Computed values

Q: What does r2SCAN give for an In atom (bonded to 6 O; to 5 O without the defect; 3.59 Å from the defect) at interstitial H (charge -1; as H on metal; nearest metals In at 1.8 Å, Zn at 2.0 Å, Ga at 2.9 Å, Ga at 3.0 Å and Ga at 3.2 Å) in InGaZnO4 in the amorphous phase (remark: not checked against measurements; a learned potential made the glass; usually not the lowest form at this charge; includes a lasting rearrangement of the glass; without the cell's charged background, about 0.2 eV higher per unit of positive charge; with the core hole its sign may differ)?
A: The initial-state ΔBE(In 1s) vs. the In mean in the defect-free film is 0.28 eV and the In 1s binding energy shift without final-state effects, relative to the same atom in the absence of the defect is 0.26 eV.